Task: estimate the DFT (r2SCAN) result for Pt2BaLi2 (I4/mmm).
Answer: average volume per atom 20.8 Å³/atom